Simulation summary

With r2SCAN-D4//ωB97X-D3(BJ), we obtain for the homogeneous gas-phase protolytic reaction between RuHCl<sub>3</sub> and H<sub>2</sub> producing RuH<sub>2</sub>Cl<sub>2</sub> and HCl (remark: the same calculation in ωB97M-V missed its lab check on activation energies; a ground state's spin is unsure) a ΔH‡ (298 K, singlet path, vs. separated reactants) of 59.5 kJ mol⁻¹.
Calculations on the exchange reaction Ga(C<sub>2</sub>H<sub>5</sub>)<sub>3</sub>(g) + SiCl(CH<sub>3</sub>)<sub>3</sub>(g) → Ga(C<sub>2</sub>H<sub>5</sub>)<sub>2</sub>Cl(g) + Si(CH<sub>2</sub>CH<sub>3</sub>)(CH<sub>3</sub>)<sub>3</sub>(g) with ωB97M-V//ωB97X-D3(BJ) (remark: not checked against measurements) yield a ΔH‡ (298 K, singlet path, vs. separated reactants) of 106.0 kJ mol⁻¹.
Calculations on the reaction of MoF<sub>5</sub> with SiH<sub>2</sub>Cl<sub>2</sub> to form Mo(SiHCl<sub>2</sub>)F<sub>4</sub> and HF in the gas phase with PW6B95-D3(BJ)//ωB97X-D3(BJ) (remark: not checked against measurements) yield an enthalpy of activation at 298 K (doublet pathway, from separated reactants) of 136.1 kJ mol⁻¹.
Calculations on the gas-phase reaction Hf(MeCp)2(CH3)2 + Si(NH2)4 → Hf(MeCp)(CH3)2(NH2) + Si(NH2)3(cyclo[C(CH3)CHCHCHCH]) (second reactant: a molecular model of an amino group; surface modeled: silicon nitride) with ωB97M-V//ωB97X-D3(BJ) (remark: not checked against measurements; another of the model's groups binds in the highest saddle, which may lie too low) yield a ΔH‡ (298 K, singlet path, vs. separated reactants) of 174.2 kJ mol⁻¹.
With CCSD(T)//ωB97X-D3(BJ), we obtain for the gas-phase protolysis MoCl4 + H2O2 → Mo(OOH)Cl3 + HCl (remark: the same calculation in ωB97M-V missed its lab check on activation energies; its basis overbinds saddles with such heavy atoms, so the barrier is probably too low) an enthalpy barrier at 298 K with respect to the free reactants on the triplet potential energy surface of -1.8 kJ mol⁻¹.
Calculations on Cu(dmap)2 + CH<sub>3</sub> → Cu(CH<sub>3</sub>N(CH<sub>3</sub>)CH<sub>2</sub>C(CH<sub>3</sub>)O)(dmap) + CH<sub>4</sub> in the gas phase (dmap: 1-dimethylamino-2-propoxide) with r2SCAN-D4//ωB97X-D3(BJ) (remark: the same calculation in ωB97M-V missed its lab check on activation energies; spin-contaminated) yield a ΔH‡ (298 K, singlet path, vs. separated reactants) of 3.3 kJ mol⁻¹.
With ωB97M-V//ωB97X-D3(BJ), we obtain for the homogeneous gas reaction Al(C<sub>2</sub>H<sub>5</sub>)<sub>3</sub> + CF<sub>3</sub> → Al(CH<sub>3</sub>CH)(C<sub>2</sub>H<sub>5</sub>)<sub>2</sub> + CHF<sub>3</sub> (abstraction route) (remark: this method missed its lab check on activation energies) an enthalpy of activation at 298 K (doublet pathway, from separated reactants) of 12.3 kJ mol⁻¹.
Calculations on the gas-phase protolysis SiCl2(NH2)2 + NH3 → SiCl(NH2)3 + HCl with ωB97M-V//ωB97X-D3(BJ) (remark: this method missed its lab check on activation energies; the saddle lies below the separated products) yield a ΔH‡ (298 K, singlet path, vs. separated reactants) of 6.9 kJ mol⁻¹.
Calculations on the gas-phase silylation NiCp(NO) + SiH4 → Ni(SiH3)(NO) + CpH with r2SCAN-D4//ωB97X-D3(BJ) (remark: not checked against measurements; the saddle lies below the separated products; spin-contaminated) yield a ΔH‡ (298 K, singlet path, vs. separated reactants) of 136.1 kJ mol⁻¹.
Calculations on the abstraction reaction of Al(CH<sub>3</sub>CH(CH<sub>3</sub>)O)(CH<sub>3</sub>)<sub>2</sub> with F in the gas phase, yielding Al(CH<sub>3</sub>C(CH<sub>3</sub>)O)(CH<sub>3</sub>)<sub>2</sub> and HF with PBE0-D3(BJ)//ωB97X-D3(BJ) (remark: the same calculation in ωB97M-V missed its lab check on activation energies; the saddle lies below the separated products) yield an enthalpy of activation at 298 K (doublet pathway, from separated reactants) of -251.3 kJ mol⁻¹.
With PW6B95-D3(BJ)//ωB97X-D3(BJ), we obtain for the gas-phase protolysis WH2Cp2 + HBr → WHCp2Br + H2 (remark: the same calculation in ωB97M-V missed its lab check on activation energies) a ΔH‡ (298 K, singlet path, vs. separated reactants) of 82.1 kJ mol⁻¹.
With PW6B95-D3(BJ)//ωB97X-D3(BJ), we obtain for the homogeneous gas reaction MoOCl<sub>3</sub> + SiH<sub>2</sub>Cl<sub>2</sub> → Mo(SiH<sub>2</sub>ClO)Cl<sub>4</sub> (addition route) (remark: not checked against measurements) an enthalpy of activation at 298 K (doublet pathway, from separated reactants) of 46.0 kJ mol⁻¹.
With PW6B95-D3(BJ)//ωB97X-D3(BJ), we obtain for the gas-phase oxidative addition PtCl2(CO) + H2S → PtH(SH)Cl2(CO) (remark: the same calculation in ωB97M-V missed its lab check on activation energies; the saddle lies below the product) a ΔH‡ (298 K, singlet path, vs. separated reactants) of -20.4 kJ mol⁻¹.
Calculations on the gas-phase ligand exchange SiH3OCH3 + BH3 → SiH4 + BH2OCH3 with CCSD(T)//ωB97X-D3(BJ) (remark: not checked against measurements) yield a ΔH‡ (298 K, singlet path, vs. separated reactants) of -1.3 kJ mol⁻¹.
Calculations on the homogeneous gas-phase protolytic reaction between Hf(CH<sub>3</sub>O)<sub>4</sub> and HI producing Hf(CH<sub>3</sub>O)<sub>3</sub>I and CH<sub>3</sub>OH with r2SCAN-D4//ωB97X-D3(BJ) (remark: the same calculation in ωB97M-V missed its lab check on activation energies) yield a ΔH‡ (298 K, singlet path, vs. separated reactants) of -21.0 kJ mol⁻¹.
Calculations on O + GeH<sub>4</sub> → OH + GeH<sub>3</sub> (abstraction, gas phase) with CCSD(T)//ωB97X-D3(BJ) (remark: the same calculation in ωB97M-V missed its lab check on activation energies; its basis overbinds saddles with such heavy atoms, so the barrier is probably too low) yield an enthalpy barrier at 298 K with respect to the free reactants on the triplet potential energy surface of 11.4 kJ mol⁻¹.
With PW6B95-D3(BJ)//ωB97X-D3(BJ), we obtain for the homogeneous gas-phase protolytic reaction between Mo(NH<sub>2</sub>)Cl<sub>4</sub> and NH<sub>3</sub> producing Mo(NH<sub>2</sub>)<sub>2</sub>Cl<sub>3</sub> and HCl (remark: the same calculation in ωB97M-V missed its lab check on activation energies) an enthalpy of activation at 298 K (doublet pathway, from separated reactants) of 30.4 kJ mol⁻¹.
Calculations on the gas-phase protolysis RuOClF3 + HCl → RuOCl2F2 + HF with ωB97M-V//ωB97X-D3(BJ) (remark: this method missed its lab check on activation energies) yield a ΔH‡ (298 K, singlet path, vs. separated reactants) of 35.3 kJ mol⁻¹.
With r2SCAN-D4//ωB97X-D3(BJ), we obtain for the gas-phase abstraction Al(CH3CH(CH3)O)(CH3)2 + NH2 → Al(CH3CH(CH3)O)(CH2)(CH3) + NH3 (remark: the same calculation in ωB97M-V missed its lab check on activation energies; the saddle lies below the separated products) an enthalpy of activation at 298 K (doublet pathway, from separated reactants) of -50.7 kJ mol⁻¹.
Calculations on the homogeneous gas-phase protolytic reaction between HfCl<sub>3</sub>I and HI producing HfCl<sub>2</sub>I<sub>2</sub> and HCl with PBE0-D3(BJ)//ωB97X-D3(BJ) (remark: the same calculation in ωB97M-V missed its lab check on activation energies) yield a ΔH‡ (298 K, singlet path, vs. separated reactants) of 22.6 kJ mol⁻¹.
Calculations on the gas-phase oxygen transfer IrH(PF3)3 + N2O → IrH(O)(PF3)3 + N2 with ωB97M-V//ωB97X-D3(BJ) (remark: this method missed its lab check on activation energies; strong spin-orbit coupling is left out; a far lower saddle may exist) yield a ΔH‡ (298 K, singlet path, vs. separated reactants) of 152.8 kJ mol⁻¹.
With ωB97M-V//ωB97X-D3(BJ), we obtain for the gas-phase reaction Hf(N(CH3)2)3Cp + SiH(NH2)3 → HfH(N(CH3)2)3 + Si(NH2)3(cyclo[CHCHCHCHCH]) (second reactant: a molecular model of a hydride on nitride; surface modeled: silicon nitride) (remark: not checked against measurements; the saddle lies below the separated products; another of the model's groups binds in the highest saddle, which may lie too low) a ΔH‡ (298 K, singlet path, vs. separated reactants) of 125.4 kJ mol⁻¹.
Calculations on the gas-phase ligand exchange MoH2(EtCp)2 + SiH3N(CH3)2 → MoH(N(CH3)2)(EtCp)2 + SiH4 with ωB97M-V//ωB97X-D3(BJ) (remark: not checked against measurements; part of the path wasn't followed, so the barrier may be higher) yield a ΔH‡ (298 K, singlet path, vs. separated reactants) of 213.8 kJ mol⁻¹.
With PW6B95-D3(BJ)//ωB97X-D3(BJ), we obtain for the gas-phase abstraction Nb((CH3)3CN)(N(CH3)2)3 + CH3 → Nb(CH3C(CH2)(CH3)N)(N(CH3)2)3 + CH4 (remark: the same calculation in ωB97M-V missed its lab check on activation energies) an enthalpy of activation at 298 K (doublet pathway, from separated reactants) of 43.8 kJ mol⁻¹.